Calculated properties

At the HSE03 level, a (100) film of W2Pt4Ni3 (about 8 Å thick (on the ordered crystal's own axes), with Cu for the outermost Ni) shows a density of states within about 0.2 eV of the Fermi level of 0.442 states/eV per atom.

According to PBEsol, the (110) surface of Mg2Y3Ag (P4/mmm) (7.8 Å film) has a density of states within about 0.2 eV of the Fermi level of 1.211 states/eV per atom.

At the r²SCAN level, the (110) surface of Nb8Ge (Fmmm) (8.3 Å film) shows a density of states within about 0.2 eV of the Fermi level of 0.910 states/eV per atom.

According to HSE06, the (101) surface of Ag2In (I41/amd) (8.2 Å film) (remark: doubtful) has a density of states within about 0.2 eV of the Fermi level of 0.330 states/eV per atom.

According to PBEsol, the (10-10) IrNi5 surface (P-62m, No. 189) (11.3 Å film) has a density of states within about 0.2 eV of the Fermi level of 1.666 states/eV per atom, a spin polarisation near the Fermi level of -47.66 % and a largest spin moment on one atom of 0.774 μB.

At the PBEsol level, Fe2PtPdNi2 (P4/mmm, No. 123) shows a density of states within about 0.2 eV of the Fermi level of 1.085 states/eV per atom, a spin polarisation near the Fermi level of -58.81 % and a largest spin moment on one atom of 2.823 μB.

At the r2SCAN+SOC level, the (101) surface of PdAgSn4 (P4/mmm) (11.4 Å film) (remark: doubtful) shows a density of states within about 0.2 eV of the Fermi level of 0.435 states/eV per atom.

According to LDA, the (100) surface of Sr2Cu2Zn (Immm) (6.3 Å film) has a density of states within about 0.2 eV of the Fermi level of 0.683 states/eV per atom.

At the LDA level, an atomically thin sheet of Hf3S2SeTe3 (P31m, No. 157) (2 layers) shows a density of states within about 0.2 eV of the Fermi level of 0.217 states/eV per atom.

At the r²SCAN level, a (110) film of OsAl (about 11 Å thick, with Ir for the outermost Os) shows a density of states within about 0.2 eV of the Fermi level of 0.607 states/eV per atom.

At the r2SCAN+rVV10 level, the (001) TiMnSb surface (P4/nmm, No. 129) (18.1 Å film) shows a density of states within about 0.2 eV of the Fermi level of 0.439 states/eV per atom.

At the PBEsol level, the (11-20) SrYPt2P2 surface (P-3m1, No. 164) (6.1 Å film) shows a density of states within about 0.2 eV of the Fermi level of 0.771 states/eV per atom.

At the PBEsol level, Zr3NbBi (C2/m) shows a density of states within about 0.2 eV of the Fermi level of 0.952 states/eV per atom, a shear modulus (Hill average) of 43.66 GPa, a Young's modulus (Hill average) of 115.2 GPa, a Poisson's ratio (Hill average) of 0.319, a longitudinal speed of sound in a polycrystal of 4.344 km/s and a transverse speed of sound in a polycrystal of 2.241 km/s.

According to MS1, Nb8Ir (I4/mmm, No. 139) has a density of states within about 0.2 eV of the Fermi level of 0.805 states/eV per atom.

According to r²SCAN, the (100) Ta4Al5 surface (I4/mmm, No. 139) (8.8 Å film) has a density of states within about 0.2 eV of the Fermi level of 0.563 states/eV per atom.

According to WC, a thin film exposing the (010) face of Y2CuTe (about 11 Å thick (on the ordered crystal's own axes), with S for the outermost Te) has a density of states within about 0.2 eV of the Fermi level of 0.748 states/eV per atom.

At the PBEsol level, a thin film exposing the (100) face of IrZn8 (about 8 Å thick ({110} on the underlying cubic axes), with Cd for the outermost Zn) (remark: doubtful) shows a density of states within about 0.2 eV of the Fermi level of 0.344 states/eV per atom.

According to LDA, the (110) ordered Mg2.5Zn0.5Ga2 surface (P4/mmm, No. 123) (4.7 Å film) has a density of states within about 0.2 eV of the Fermi level of 0.350 states/eV per atom.

At the EV93 level, a thin film exposing the (0001) face of Ca (about 13 Å thick, with Sr for the outermost Ca) shows a density of states within about 0.2 eV of the Fermi level of 1.427 states/eV per atom.

At the r2SCAN+SOC level, the (100) Cu3Sn surface (I4/mmm, No. 139) (5.7 Å film) (remark: doubtful) shows a density of states within about 0.2 eV of the Fermi level of 0.405 states/eV per atom.

According to MVS, the (010) Pd4AuIn surface (C2/m, No. 12) (5.9 Å film) has a density of states within about 0.2 eV of the Fermi level of 0.629 states/eV per atom.

At the HSE06 level, the (001) surface of Np (Pnma) (5.9 Å film) shows a density of states within about 0.2 eV of the Fermi level of 1.043 states/eV per atom.

According to TM, CaY3 (P-6m2, No. 187) has a density of states within about 0.2 eV of the Fermi level of 1.855 states/eV per atom and a mean Fermi velocity of 1.274 10⁵ m/s.

At the HISS level, the (100) CaRh2GaSi surface (P4/nmm, No. 129) (6.2 Å film) shows a density of states within about 0.2 eV of the Fermi level of 0.367 states/eV per atom.

At the r2SCAN+rVV10 level, the (110) VNiGa surface (I4mm, No. 107) (15.1 Å film) shows a density of states within about 0.2 eV of the Fermi level of 0.800 states/eV per atom.

According to HSE06, the (010) surface of PtNiCu6 (C2/m) (3.6 Å film) (remark: doubtful) has a density of states within about 0.2 eV of the Fermi level of 0.298 states/eV per atom.

At the HSE12s level, AuInBi (P63mc, No. 186) shows a density of states within about 0.2 eV of the Fermi level of 0.420 states/eV per atom.

At the r²SCAN level, the (110) surface of TaZn8 (I4/mmm) (11.6 Å film) shows a density of states within about 0.2 eV of the Fermi level of 0.340 states/eV per atom.

At the optB88-vdW level, the (001) eta-AuSn4 surface (Ccce, No. 68) (6.5 Å film) (remark: doubtful) shows a density of states within about 0.2 eV of the Fermi level of 0.579 states/eV per atom.

At the PBEsol+SOC level, ordered Sn0.5Ge0.5 (C2/m, No. 12) shows a density of states within about 0.2 eV of the Fermi level of 0.434 states/eV per atom.

At the BEEF-vdW level, the (100) surface of Hf3Si2 (P4/mbm) (10.5 Å film) shows a density of states within about 0.2 eV of the Fermi level of 0.876 states/eV per atom.

According to PBEsol, the (100) surface of Sc2Co2Zn (Immm) (7.9 Å film) has a density of states within about 0.2 eV of the Fermi level of 0.816 states/eV per atom.